First-principles data

rev-vdW-DF2 predicts that AlHBr<sub>2</sub>* on Al-terminated Al<sub>3</sub>Ta(110) (remark: this method missed its lab check) has an adsorption energy (negative if bound) of -2.34 eV and a formation energy (against Al(s), HBr(g) and H2(g)) of -3.99 eV.
r2SCAN+rVV10//rev-vdW-DF2 gives RuO<sub>3</sub> adsorbed on O-precovered Ru(0001) with 9.8 O atoms per nm² (surface cell area 1.02 nm²) (remark: the same calculation in rev-vdW-DF2 missed its lab check on clean surfaces) an adsorption energy (negative if bound) of -3.96 eV and a change in adsorption energy from the clean surface (positive if weaker) of 1.64 eV.
rev-vdW-DF2//r2SCAN+rVV10 predicts that acetylacetone (enol) adsorbed on Si(111), with one H on each top Si atom (adsorbed as the whole molecule, 0.87 per square nanometre) (remark: not checked against measurements; at best metastable, as a reacted form is lower in r2SCAN+rVV10) has an adsorption energy (negative if bound) of -0.36 eV.
r2SCAN+rVV10//rev-vdW-DF2 predicts that CO adsorbed on Si-terminated tetragonal WSi2(112) (remark: the same calculation in rev-vdW-DF2 missed its lab check) has an adsorption energy (negative if bound) of -0.83 eV and a formation energy (against CH4(g), H2O(g) and H2(g)) of 2.24 eV.
HSE06-D3//r2SCAN+rVV10 predicts that AlMe2Cl adsorbed on α-cristobalite SiO2(101) with 4.9 F per nm² (coverage 0.61 per nm², intact) (remark: not checked against measurements; counts from the monomer, though the vapour can be largely dimers) has an adsorption energy (negative if bound) of -0.65 eV.
r2SCAN+rVV10 predicts that BCl3 adsorbed on fluorinated bixbyite Y2O3(111), with 3.1 bridging F per nm² (coverage 0.52 per nm², intact) (remark: not checked against measurements) has an adsorption energy (negative if bound) of -3.06 eV.
ωB97M-V//r2SCAN+rVV10 gives H2O adsorbed on a free monolayer of MoSe2 (coverage 0.66 per nm², intact) (remark: not checked against measurements) an adsorption energy (negative if bound) of -0.14 eV.
RPBE-D3//r2SCAN+rVV10 predicts that BuSH adsorbed on amorphous Si2N2O with 1.7 NH2, 3.4 OH and 3.4 NH per nm² (adsorbed as the whole molecule, 0.85 per square nanometre) (remark: not checked against measurements; one small patch, and a learned potential made the glass; the surface is metastable, as it has a lower form) has an adsorption energy (negative if bound) of -0.70 eV.